Computed values

formula & system & theory & remark & Ru 3d5/2 BE (vs. E_F, one-point calibration to experiment) [eV] & ruthenium 3d5/2 core-electron binding energy shift (ΔCEBE) from the same level in the substrate [eV] \\
\hline
bare Ru(0001) & surface Ru atom (bonded to 9 Ru, and to Co of the adsorbate; level with the adsorbate-free surface's top heavy atom; one of 3 alike) beside the adsorbed product of the step Co(C5H5)(CO)* → Co(C5H5)* + CO* (earlier: CoCp(CO)2 dissociates at its bond to CO), coverage 0.99 per nm² & RPBE ΔSCF on r2SCAN+rVV10 geometries & its lab check passed, but had no case like this; not fully relaxed in its magnetic state; may be in another magnetic state; the product may have lower forms & 279.79 & -0.20 \\